At the DFT-r2SCAN level, silicon carbide (SiC) in Imm2 ((010) plane strained biaxially by +1.5%) shows an energy relative to the unstrained cell of 7.330 meV/atom and a mean in-plane stress, positive in tension of 7.088 GPa. At the r2SCAN+SOC level, RbAgC$_{2}$ in P4/mmm (cell parameters taken from KAgC$_{2}$) shows a computed band gap of 2.54 eV. At the AM05 level, AlInSi$_{2}$O$_{7}$ in C2 shows a hole mass (harmonic mean over directions) of 2.279 m_e. At the DFT-PBEsol level, ZrTiGe in P4/nmm shows a volume of 17.6 Å³/atom. According to rev-vdW-DF2, Ti2In2N in R-3m has a density of states within about 0.2 eV of the Fermi level of 0.542 states/eV per atom. At the DFT (LDA) level, KLi2AsBr6 in R-3 shows a mean electron effective mass of 1.14 m_e. According to HSE06+D3(BJ), Ga$_{4}$Al$_{4}$TeSe$_{7}$ in P3m1 (-1% [11-20] uniaxial strain) has a computed smallest direct gap of 1.832 eV, an energy relative to the unstrained cell of 0.725 meV/atom and a uniaxial stress, positive in tension of -0.963 GPa. According to DFT-HSE06, WZrTi$_{2}$N$_{4}$ in Pmm2 has a computed band gap of 0.00 eV. At the DFT-r2SCAN level, BaPdCuGa in R3m ((0001) plane strained biaxially by -3%) (remark: without LO-TO splitting) shows a highest zone-center phonon frequency of 232 cm-1. According to DFT-PBEsol, Hg$_{4}$ZnS$_{5}$ in I-4m2 ([100] axis strained by +1%, remaining dimensions unchanged) has an energy relative to the unstrained cell of 0.684 meV/atom and a uniaxial stress, positive in tension of 0.912 GPa. According to HSE03+SOC, Ti$_{2}$Nb in I4/mmm has a volume of 17.3 Å³/atom. At the WC level, Sr$_{2}$RuTlO$_{6}$ in Fm-3m (remark: not the ground state) shows a net magnetic moment of 0.30 μB/atom. At the PET-OMAD-S (machine-learned potential) level, NbVMo$_{2}$ in Imm2 shows a volume of 15.2 Å³/atom. At the DFT-HSE06 level, LaSbO4 in I41/a shows a formation energy of -2.43 eV/atom. According to SG4, W$_{3}$SiGe$_{5}$ in C2 has a formation energy of -0.08 eV/atom. At the BEEF-vdW level, HfZr$_{2}$Pt$_{3}$In$_{3}$ in Amm2 shows a volume of 19.9 Å³/atom. According to CHGNet 0.3.0 (machine-learned potential), Ga$_{5}$N$_{3}$As$_{2}$ in R3m ((10-10) plane strained biaxially by -2%) has a lowest optical phonon at the zone centre (negative if imaginary) of 27.75 cm⁻¹. At the DFT-PBEsol level, Lu$_{2}$N in R-3m (remark: without LO-TO splitting) shows a highest zone-center phonon frequency of 421 cm-1. At the rVV10 level, In5GaN2Bi4 in C2 (remark: doubtful: it includes the strain energy of another functional's geometry) shows a formation energy of 0.16 eV/atom. At the DFT-HSE06 level, half-Heusler ZrNiGe in F-43m shows a computed band gap of 0.83 eV. According to PET-MAD-S 1.6+D3(BJ) (machine-learned potential), bismuth selenochloride (BiSeCl) in P6$_{3}$mc has a volume of 29.5 Å³/atom. At the SevenNet-0+D3(BJ) (machine-learned potential) level, TaNbO$_{2}$Br$_{4}$I$_{2}$ in Cm (-0.8% [001] uniaxial strain) shows a volume of 27.4 Å³/atom. According to PET-MAD-S 1.6 (machine-learned potential), V5MoSi2 in P-4m2 has a lowest optical phonon at the zone centre (negative if imaginary) of 186.1 cm⁻¹. At the DFT-HSE06 level, Mg$_{2}$Zn$_{2}$S$_{3}$Se in Pm (+1.6% [010] uniaxial strain) shows a computed smallest direct gap of 3.428 eV.